{"formula": "potassium hexafluorophosphate", "sg": "R-3", "xc": "hybrid DFT (HSE06)", "computed smallest direct gap [eV]": 10.06}